First-principles data

Cu2Ga2SSe3 (space group C2) | PET-OMAD-S (machine-learned potential) | volume: 20.6 Å³/atom
Pd₄Au₃Ag₂Sn₃ intermetallic (space group P3̄m1) | PET-OMat-S (machine-learned potential) | volume: 18.1 Å³/atom
TiNb₃CN₃ (space group P4/mmm), (001) plane strained biaxially by +2% | r2SCAN | volume: 10.9 Å³/atom
cubic tricesium antimonide (space group Fm3̄m), uniaxial [110] strain of -2.4% | PBEsol | volume: 45.9 Å³/atom